DFT (r2SCAN) gives corundum-type Ga2O3 a lattice constant a of 4.985 angstrom and a lattice parameter c of 13.44 angstrom. When it is measured, a = 4.983, c = 13.423 Å (α, corundum).
DFT (r2SCAN) predicts that monoclinic HfGe3O8 [C2/m, monoclinic] has a lattice constant a of 8.967 angstrom, a unit-cell edge length b of 5.972 angstrom and a lattice parameter c of 4.525 angstrom.
DFT (r2SCAN) gives Sn4SbP2 [R-3m] a lattice constant a of 4.106 angstrom, a lattice parameter c of 36.40 angstrom, a crystal density of 6.173 g/cm3, a ⟨d_NN⟩ of 2.825 angstrom and a minimum interatomic distance of 2.715 angstrom.
DFT (r2SCAN) predicts that rhombohedral YNi2CuGa4 [R-3m, rhombohedral] has a lattice constant a of 4.064 angstrom, a lattice parameter c of 25.66 angstrom, a crystal density of 7.449 g/cm3, a ⟨d_NN⟩ of 2.527 angstrom and a minimum interatomic distance of 2.457 angstrom.
DFT (r2SCAN) predicts that phosphorus substituting for nitrogen (P(N)) (next to 2 In, 3 Sc and 1 Y) in monoclinic Y3Sc2InN6 [Cm, monoclinic] (1 of 12 replaced) has a lattice constant a of 17.50 angstrom, a unit-cell edge length b of 3.394 angstrom, a lattice parameter c of 5.951 angstrom, a mean dopant–neighbour distance over the 6 closest atoms of 2.519 angstrom and a relative change in volume per atom of 5.063 %.
DFT (r2SCAN) predicts that monoclinic CaMgF4 [C2/c, monoclinic] has a lattice constant a of 6.908 angstrom, a unit-cell edge length b of 10.84 angstrom and a lattice parameter c of 5.081 angstrom.
DFT (r2SCAN) gives rhombohedral PbZrO3 [R-3, rhombohedral] a lattice constant a of 5.561 angstrom, a lattice parameter c of 19.32 angstrom, a crystal density of 6.671 g/cm3, a ⟨d_NN⟩ of 2.134 angstrom and an average distance between Pb and its 3 nearest neighbours of 2.287 angstrom. In experiments on PbZrO3 (Pbam), the density is 8.3 g/cm³.
DFT (r2SCAN) predicts that bromine substituting for tellurium (Br(Te)) in hexagonal La6RhTe2 [P-62m, hexagonal] (25% Br substitution) has a lattice constant a of 8.870 angstrom, a lattice parameter c of 4.024 angstrom, a mean dopant–neighbour distance over the 9 closest atoms of 3.382 angstrom and a relative change in volume per atom of -1.244 %.
DFT (r2SCAN) predicts that zinc substituting for tin (Zn(Sn)) in L12 Pt3Sn (11.1% Zn substitution) has a lattice constant a of 4.011 angstrom, a mean dopant–neighbour distance over the 12 closest atoms of 2.798 angstrom and a relative change in volume per atom of -1.101 %.
DFT (PBEsol) predicts that La2CrGa6 [Fm-3m] (remark: not the ground state) has a lattice constant a of 8.886 angstrom.
DFT (r2SCAN) predicts that Pb substituting for Sb (site 2 of 4) in a sheet of Sb4Se3Te3 (1 in 8) has a lattice constant a of 4.173 angstrom, a unit-cell edge length b of 7.226 angstrom, a thickness d from the bottommost to the topmost atom of 7.218 angstrom, a mean dopant–neighbour distance over the 6 closest atoms of 3.063 angstrom and an areal strain based on area per atom of 0.385 %.
DFT (r2SCAN) gives lanthanum substituting for yttrium (La(Y)) (15-fold site) in orthorhombic Y5AgZn2 [Fmmm, orthorhombic] (1 of 20 replaced) a lattice constant a of 10.47 angstrom, a unit-cell edge length b of 10.46 angstrom, a lattice parameter c of 15.35 angstrom, a mean dopant–neighbour distance over the 15 closest atoms of 3.606 angstrom and a relative change in volume per atom of 0.828 %.
DFT (r2SCAN) gives monoclinic AlB3N3As [Pm, monoclinic] a lattice constant a of 5.016 angstrom, a unit-cell edge length b of 2.691 angstrom and a lattice parameter c of 6.100 angstrom.
DFT (r2SCAN) predicts that yttrium substituting for scandium (Y(Sc)) (site 2 of 2) in monoclinic Sc6As5Te [C2/m, monoclinic] (1 of 18 replaced) has a lattice constant a of 6.822 angstrom, a unit-cell edge length b of 11.79 angstrom, a lattice parameter c of 6.816 angstrom, a mean dopant–neighbour distance over the 6 closest atoms of 2.861 angstrom and a relative change in volume per atom of 1.108 %.
DFT (r2SCAN) predicts that orthorhombic Ni6In2SnSb [Pmm2, orthorhombic] has a lattice constant a of 4.154 angstrom, a unit-cell edge length b of 5.144 angstrom and a lattice parameter c of 7.195 angstrom.
r2SCAN+D3(BJ) predicts that monoclinic Nb3WSe8 [Cm, monoclinic] has a lattice constant a of 12.93 angstrom, a unit-cell edge length b of 3.416 angstrom, a lattice parameter c of 11.86 angstrom, a crystal density of 7.020 g/cm3, a ⟨d_NN⟩ of 2.565 angstrom and a cell angle beta (conventional cell) of 98.85 degrees.